We ran LDA on the (110) surface of V2CN (P4/mmm) (6.2 Å film) and found that its density of states within about 0.2 eV of the Fermi energy is 0.831 states/eV per atom.
When a neutral Ru vacancy in B2 TiRu (Pm-3m) (32-atom cell) is calculated with LDA, the density of states within about 0.4 eV of the Fermi energy is 0.394 states/eV per atom.
When the IrPd₂NiGe₂(010) surface (No. 11) (d_slab = 3.8 Å) is calculated with GGA-PBE, the average nearest-neighbor distance is 2.459 Å, the film thickness t from the outermost nuclear positions is 2.222 Å and the minimum distance between any two atoms is 2.392 Å.
We ran GGA-PBEsol on substitutional Sb on the Hg site in CdHgSSe (No. 160) (ε_biaxial = -1.5%, strain plane (0001) in the ordered-cell basis, doping level 1/7) and found that its substitution energy is 1.5 eV.
When CaBe₂CS (No. 156) is calculated with WC (remark: doubtful), the me* is 0.61 m_0.
We ran GGA-PBEsol on Rb₂ClF (No. 123) and found that its calculated band-gap energy is 4.8 eV.
When Cs₂HF (No. 166) is calculated with GGA-PBEsol (remark: without LO-TO splitting), the highest phonon wavenumber at q = 0 (without LO–TO splitting) is 634 cm-1.
When the (110) surface of zinc-blende InSb (F-43m) (6.9 Å film) is calculated with optB88-vdW, the E_vac − E_CBM is 4.3 eV. As measured, the (110) surface of InSb (F-43m) has an electron affinity of 4.59 eV (single crystal, (110) face, photoelectric threshold minus gap).
We ran WC on substitutional Se on the As site (next to 1 Ga and 3 In) in InGa₂PAs₂ (No. 156) (Se doping level: 25%) and found that its calculated highest occupied to lowest unoccupied eigenvalue gap is 0.000 eV.
We ran HSE06@PBE on a slab model of the (0001) surface of Rh₂S₃ (approximately 8 Å thick, with Ir on the outermost Rh sites) and found that its E_vac − E_CBM is 5.2 eV.
We ran r²SCAN+D3(BJ)-ATM on the (10-10) surface of 2H-GaCuO2 (P63/mmc) (5.2 Å film) and found that its E_vac − E_CBM is 4.0 eV.
We ran LDA on a slab model of the (010) surface of TiMo (approx. thickness: 9 Å, orientation: {110} (parent cubic basis), substitution: Ta for outermost Ti) and found that its work function is 5.1 eV.
When the epsilon-Ag₃Sn(100) surface (No. 59) (d_slab = 9.6 Å) is calculated with PET-MAD-S 1.6 (machine-learned potential), the specific surface energy is 0.7 J/m².
We ran rev-vdW-DF2 on an atomically thin sheet of 2H-WTe₂ (No. 194) (3 monolayers) and found that its average nearest-neighbor distance is 2.742 Å, its out-of-plane distance between the outermost atoms is 17.79 Å and its average interlayer distance d is 7.072 Å.
We ran GGA-PBE on TiHfNbC3 (P3m1) (remark: doubtful: it includes the strain energy of another functional's geometry) and found that its ΔEf is -0.9 eV atom⁻¹.
When the PdNiGaAs(010) surface (No. 31) (d_slab = 16.9 Å) is calculated with r²SCAN, the average nearest-neighbor distance is 2.399 Å, the film thickness t from the outermost nuclear positions is 15.99 Å and the minimum distance between any two atoms is 2.315 Å.
When the InGaAlP₃(010) surface (No. 44) (d_slab = 4.0 Å) is calculated with r²SCAN+rVV10, the ionization potential is 5.7 eV.
When the Ti₃CN₂(100) surface (No. 12) (d_slab = 4.5 Å) is calculated with GGA-PBEsol, the work function is 3.8 eV.
When the YNi₂B₂C(100) surface (No. 139) (d_slab = 5.3 Å) is calculated with PET-MAD-S 1.6 (machine-learned potential), the specific surface energy is 2.3 J/m².
When CsKPO3F (Pnma) is calculated with GGA-PBEsol, the me* is 0.47 m_0.
We ran GGA-PBE on a neutral C interstitial in TaMoN2 (P-3m1) (36-atom cell) and found that its maximum change in position of a host atom is 0.883 Å.
We ran GGA-PBE on the hexagonal LiO(112̄0) surface (d_slab = 6.3 Å) and found that its ionization potential is 4.3 eV.
When a neutral missing S atom in Al₄TeSe₂S (No. 156) (vs. pure elements, 32 atoms/cell) is calculated with PBE+D3(BJ), the formation energy is 4.1 eV.
We ran r²SCAN on an atomically thin sheet of ZrSnSSe₃ (No. 8) (thickness 1 layer) and found that its calculated band-gap energy is 1.1 eV.